| formula | space group | system | functional | remark | energy of formation [eV per atom] | experimental value |
|---|---|---|---|---|---|---|
| Hf8Ti2FeGe7 (hafnium titanium iron germanide) | P-31m, #162 | - | PBE | - | -0.61 | - |
| LuBiTa2Se8 (lutetium bismuth tantalum selenide) | Cm, #8 | - | PBEsol | doubtful: it includes the strain energy of another functional's geometry | -0.62 | - |
| Pt3Se4Te2 | P-3m1 | P-3m1 order with 67% unlike pairs | SevenNet-0 (machine-learned potential) | doubtful: it includes the strain energy of another functional's geometry | -0.37 | - |
| SnSi6C3 | Cm, #8 | - | r2SCAN | - | 0.50 | - |
| HfTiSiGe | Pmma, #51 | - | r2SCAN | - | -0.44 | - |
| Fe-Pb compound Fe2Pb | P63/mmc, #194 | - | MACE-MPA-0 (machine-learned potential) | - | 0.58 | - |
| SrPbTi2O6 (strontium lead titanium oxide) | P4/mmm, #123 | - | PBE | - | -2.72 | - |
| Ca-Zr-Rh-In compound CaZrRh2In10 | Pmmm, #47 | - | PET-MAD-S 1.6 (machine-learned potential) | - | -0.45 | - |
| Ag2FI | R-3m, #166 | - | PBE | - | -0.59 | - |
| MgS (magnesium sulfide) | P63mc, #186 | - | TPSS | - | -1.50 | MgS (Fm-3m): formation enthalpy = -347 kJ/mol (298 K) |
| SrTi2SnO6 (strontium titanium tin oxide) | Fm-3m, #225 | - | PBEsol | - | -2.79 | - |
| InGa2PBi2 | P3m1 | - | PET-OMat-S (machine-learned potential) | - | 0.03 | - |
| AuAlSe2 (gold aluminum selenide) | P3m1, #156 | - | PBE | - | -0.34 | - |
| RuNbO4 (ruthenium niobium oxide) | Cmmm, #65 | - | SevenNet-l3i5 (machine-learned potential) | - | -1.76 | - |
| NbMoO5 | I4mm | - | optB88-vdW | - | -2.36 | - |
| Nb2W2C3N | Fmm2, #42 | - | MACE-MPA-0 (machine-learned potential) | - | -0.26 | - |